- AsB6P5 (space group No. 5): r2SCAN meta-GGA volume 12.0 Å³ per atom
- CsP3Si2 (space group No. 115): r2SCAN+rVV10 volume 23.7 Å³ per atom